Calculated properties

[r2SCAN+U] SrCoAs2O7 (space group P21/c, monoclinic): antiferromagnetic transition temperature = 3.4 K, mean-field transition temperature TMF = 5.4 K, paramagnetic Curie–Weiss temperature = -1.2 K, magnon energy bandwidth = 1.3 meV, spin-wave velocity along the fastest direction = 0.39 km/s, minimum spin-wave velocity = 0.18 km/s
[r2SCAN+rVV10] C11H11F3N2O3S (space group P-1, triclinic): average volume per atom = 10.1 Å^3/atom